Simulation summary

Calculations on C9H9CrNO7 (Cc) with r2SCAN+rVV10 yield an electrons per atom (filled shells, C 2p) of 2.3, a band centre from the valence band top (filled shells, C 2p) of -5.67 eV, an electrons per atom (filled shells, O 2p) of 4.4 and a band centre from the valence band top (filled shells, O 2p) of -5.85 eV.
With r2SCAN+U, we obtain for Bi2MgNiO6 (P21/c) an electrons per atom (filled shells, O 2p) of 5.1 and a band centre from the Fermi level (filled shells, O 2p) of -3.26 eV.
Calculations on MgMn2WO6 (#14) with r2SCAN+U yield an electrons per atom (filled shells, Mn 3d) of 5.2, a band centre from the valence band top (filled shells, Mn 3d) of -2.22 eV, an electrons per atom (filled shells, W 5d) of 3.0, a band centre from the valence band top (filled shells, W 5d) of -5.29 eV, an electrons per atom (filled shells, O 2p) of 5.1 and a band centre from the valence band top (filled shells, O 2p) of -3.34 eV.
Calculations on ErPdTl (P-62m) with r2SCAN yield an electrons per atom (filled shells, Er 5d) of 2.0, a band centre from the Fermi level (filled shells, Er 5d) of -2.48 eV, an electrons per atom (filled shells, Pd 4d) of 9.3, a band centre from the Fermi level (filled shells, Pd 4d) of -3.26 eV, an electrons per atom (filled shells, Tl 6s) of 1.3 and a band centre from the Fermi level (filled shells, Tl 6s) of -7.09 eV.
With r2SCAN, we obtain for ScZr2Bi (#63) an electrons per atom (filled shells, Bi 6p) of 3.9 and a band centre from the Fermi level (filled shells, Bi 6p) of -3.29 eV.
Calculations on CaSb10O10S6 (#15) with r2SCAN yield an electrons per atom (filled shells, S 3p) of 4.6 and a band centre from the valence band top (filled shells, S 3p) of -2.06 eV.
Calculations on CsCu2I2Cl (#11) with r2SCAN+rVV10 yield an electrons per atom (filled shells, Cl 3p) of 5.7 and a band centre from the valence band top (filled shells, Cl 3p) of -3.59 eV.
With r2SCAN, we obtain for CaY2S3 (#71) an electrons per atom (filled shells, Y 4d) of 2.2, an electrons per atom (filled shells, S 3p) of 4.9 and a band centre from the Fermi level (filled shells, S 3p) of -5.29 eV.
With r2SCAN, we obtain for LiSrP (#187) an electrons per atom (filled shells, P 3p) of 4.9 and a band centre from the valence band top (filled shells, P 3p) of -1.22 eV.
Calculations on TaPd5P (P4/mmm) with r2SCAN yield an electrons per atom (filled shells, Ta 5d) of 3.6, a band centre from the Fermi level (filled shells, Ta 5d) of -3.83 eV, an electrons per atom (filled shells, Pd 4d) of 9.2, a band centre from the Fermi level (filled shells, Pd 4d) of -4.12 eV, an electrons per atom (filled shells, P 3p) of 3.6 and a band centre from the Fermi level (filled shells, P 3p) of -5.34 eV.
With r2SCAN, we obtain for Ba2SrCa6 (#12) an electrons per atom (filled shells, Ba 5p) of 6.0 and a band centre from the Fermi level (filled shells, Ba 5p) of -14.54 eV.
Calculations on La2Pd3CuSn4 (P-4m2) with r2SCAN yield an electrons per atom (filled shells, La 5d) of 2.1, a band centre from the Fermi level (filled shells, La 5d) of -2.14 eV, an electrons per atom (filled shells, La 4f) of 0.2, a band centre from the Fermi level (filled shells, La 4f) of -1.62 eV, an electrons per atom (filled shells, Pd 4d) of 9.3 and a band centre from the Fermi level (filled shells, Pd 4d) of -3.43 eV.
With r2SCAN, we obtain for HfNiGa (#189) an electrons per atom (filled shells, Hf 5d) of 3.1, a band centre from the Fermi level (filled shells, Hf 5d) of -2.73 eV, an electrons per atom (filled shells, Ni 3d) of 8.8, a band centre from the Fermi level (filled shells, Ni 3d) of -2.46 eV, an electrons per atom (filled shells, Ga 4s) of 1.1 and a band centre from the Fermi level (filled shells, Ga 4s) of -7.25 eV.
With r2SCAN, we obtain for ZnInAlS4 (#82) an electrons per atom (filled shells, Zn 3d) of 10, a band centre from the valence band top (filled shells, Zn 3d) of -5.75 eV, an electrons per atom (filled shells, In 5s) of 0.9, a band centre from the valence band top (filled shells, In 5s) of -5.86 eV, an electrons per atom (filled shells, In 5p) of 1.5 and an electrons per atom (filled shells, Al 3p) of 1.6.
Calculations on LaZn3Ga3 (#11) with r2SCAN yield an electrons per atom (filled shells, Ga 4s) of 1.3, a band centre from the Fermi level (filled shells, Ga 4s) of -6.54 eV, an electrons per atom (filled shells, Ga 4p) of 2.6 and a band centre from the Fermi level (filled shells, Ga 4p) of -3.14 eV.
With r2SCAN+rVV10, we obtain for FrKTe2 (#189) an electrons per atom (filled shells, K 3p) of 6.0, a band centre from the valence band top (filled shells, K 3p) of -14.20 eV, an electrons per atom (filled shells, Te 5s) of 1.8, a band centre from the valence band top (filled shells, Te 5s) of -10.18 eV, an electrons per atom (filled shells, Te 5p) of 4.8 and a band centre from the valence band top (filled shells, Te 5p) of -1.44 eV.